DFT results

compound & symmetry & functional & result \\
\hline
CuGaAl & F-43m & r2SCAN meta-GGA & 3p-projected electron count per Al site in the occupied bands 2.1; centre of gravity of the occupied Al 3p states with respect to the Fermi energy -3.98 eV \\
AgLaAsO & P4/nmm & r2SCAN meta-GGA & 4s-projected electron count per As site in the occupied bands 1.7; centre of gravity of the occupied As 4s states with respect to the Fermi energy -10.59 eV; 4p-projected electron count per As site in the occupied bands 3.9; centre of gravity of the occupied As 4p states with respect to the Fermi energy -2.17 eV; 2p-projected electron count per O site in the occupied bands 4.7; centre of gravity of the occupied O 2p states with respect to the Fermi energy -3.44 eV \\
C36 Co$_{2}$Ta & P6$_{3}$/mmc & r2SCAN meta-GGA & 5d-projected electron count per Ta site in the occupied bands 4.2; centre of gravity of the occupied Ta 5d states with respect to the Fermi energy -2.51 eV; 3d-projected electron count per Co site in the occupied bands 7.7; centre of gravity of the occupied Co 3d states with respect to the Fermi energy -2.78 eV \\
C16H12ClFN2 & P-1 & r2SCAN+rVV10 & 2p-projected electron count per C site in the occupied bands 2.7; carbon 2p band centre (filled states only, valence band top at zero) -5.69 eV; 1s-projected electron count per H site in the occupied bands 0.7; hydrogen 1s band centre (filled states only, valence band top at zero) -6.60 eV; 2p-projected electron count per N site in the occupied bands 3.6; nitrogen 2p band centre (filled states only, valence band top at zero) -5.21 eV \\
AgPtSr$_{2}$ & Amm2 & r2SCAN meta-GGA & 5d-projected electron count per Pt site in the occupied bands 9.5; centre of gravity of the occupied Pt 5d states with respect to the Fermi energy -2.54 eV; 4d-projected electron count per Ag site in the occupied bands 9.9; centre of gravity of the occupied Ag 4d states with respect to the Fermi energy -5.23 eV \\
Au$_{3}$Ba$_{6}$P & P2$_{1}$/c & r2SCAN meta-GGA & 5p-projected electron count per Ba site in the occupied bands 6.0; centre of gravity of the occupied Ba 5p states with respect to the Fermi energy -14.33 eV; 5d-projected electron count per Au site in the occupied bands 9.9; centre of gravity of the occupied Au 5d states with respect to the Fermi energy -4.53 eV; 3p-projected electron count per P site in the occupied bands 5.0; centre of gravity of the occupied P 3p states with respect to the Fermi energy -1.95 eV \\
InAlTeO6 & P-31c & r2SCAN meta-GGA & 5s-projected electron count per Te site in the occupied bands 0.7; tellurium 5s band centre (filled states only, valence band top at zero) -9.11 eV; 5p-projected electron count per Te site in the occupied bands 1.3; tellurium 5p band centre (filled states only, valence band top at zero) -5.10 eV; 2p-projected electron count per O site in the occupied bands 5.0; oxygen 2p band centre (filled states only, valence band top at zero) -2.35 eV \\
CsHI & Immm & r2SCAN+rVV10 & 5p-projected electron count per Cs site in the occupied bands 6.0; cesium 5p band centre (filled states only, valence band top at zero) -7.13 eV; 1s-projected electron count per H site in the occupied bands 1.0; hydrogen 1s band centre (filled states only, valence band top at zero) -5.40 eV; 5p-projected electron count per I site in the occupied bands 5.8; iodine 5p band centre (filled states only, valence band top at zero) -0.35 eV \\